DFT results

| formula | symmetry | system | method | remark | lattice thermal conductivity at 300 K (free paths limited by boundaries to 20 nm) [W/(m K)] | lattice thermal conductivity at 300 K (free paths limited by boundaries to 100 nm) [W/(m K)] | lattice thermal conductivity at 300 K (free paths limited by boundaries to 1000 nm) [W/(m K)] |
|---|---|---|---|---|---|---|---|
| 4H-silicon carbide | P63mc, hexagonal | Cl at the C position (ClC), 4H structure, orientationally averaged, h site of the C sublattice, charge-neutral, 1 unpaired spin, 1×10²⁰ defects per cm³ | r²SCAN + T-matrix and Boltzmann transport | this method missed its lab check; leaves out scattering by the defect's spin or reorientation | 23.4 | 48.3 | 96.7 |
| monoclinic hafnia | P21/c, monoclinic | As interstitial (As_{i}), direction-averaged, q = +3, n_def = 1e20 cm⁻³, carrier-phonon scattering not included | HSE06 (partly with r²SCAN force constants) + T-matrix and Boltzmann transport | the same calculation in r2SCAN missed its lab check on dopants that give free carriers; the defect's scattering is probably a little low; the host's anharmonic force constants fit less well than usual | 4.18 | 6.05 | 8.36 |